aluminum molybdenum chloride (AlMoCl6) in P2/c, species: H2O by r²SCAN+rVV10 -> energy release (−ΔE) on reactive uptake of H2O 1.09 eV per molecule, first-step H2O uptake by mass 32.2 %
zirconium cobalt silicide (Zr2Co3Si) in P63/mmc by r²SCAN -> V/N 13.6 Å³ per atom
Y-V-Sn compound YV6Sn4 in R-3m, non-spin-polarized by r²SCAN -> formation energy -0.24 eV/atom
cesium thallium scandium fluoride (Cs2TlScF6) in I4/m by HSE -> calculated minimum direct band gap 6.63 eV
Mn-Rh-Pt-Zn compound MnRhPtZn in P4mm, temperature: 1200 by PET-OMat, by classical dynamics at 300 K -> linear CTE at 300 K (MD, universal potential) 12.8 ppm/K
ruthenium vanadium fluoride (RuVF8) in P-1 by r²SCAN+U -> net magnetization 0.00 μ_B/atom
BaNiSn3 in I4mm by r²SCAN -> formation energy -0.49 eV/atom
PaAsTe in I4/mmm by r²SCAN+rVV10 -> site magnetic moment (max.) 0.45 μ_B, saturation magnetisation μ_0M_s 0.00 T, absolute value of the spin polarization at E_F 0.0 %, lowest energy among non-FM spin configurations, referenced to FM -8 meV per magnetic atom
Rb2Na9LiO6 in P-4m2 by HSE -> calculated minimum direct band gap 3.36 eV
AgGaGeSe4 in I-4, ion: Ag, by: vacancy, directions: 1 by a learned potential (on structures that it relaxed and DFT didn't) -> activation energy for Ag vacancy hopping (machine-learned force field) 0.72 eV
Mn3Fe3GeP2 in P-62m by GGA-PBE -> net magnetization 0.33 μ_B/atom
magnesium osmium hydride (Mg2OsH6) in Fm-3m by r²SCAN -> H2 release energy 1.09 eV per molecule, weight fraction released as H2 in the first step 0.82 %
Mn3SeS2 in Cmcm by HSE -> site magnetic moment (max.) 4.42 μ_B, saturation magnetisation μ_0M_s 0.00 T, lowest energy among non-FM spin configurations, referenced to FM -139 meV per magnetic atom
LiCoGeO4 in P4122 by r²SCAN+U -> V/N 9.3 Å³ per atom
yttrium scandium oxide (YSc3O6) in P63/m by GGA-PBE -> theoretical density 4.06 g/cm^3, ΔE vs. competing phases 41 meV per atom, cohesive energy E_c 7.04 eV/atom
lanthanum yttrium scandium oxide (LaYSc2O6) in Pmn21 by GGA-PBE -> theoretical density 5.27 g/cm^3, ΔE vs. competing phases 24 meV per atom, cohesive energy E_c 7.05 eV/atom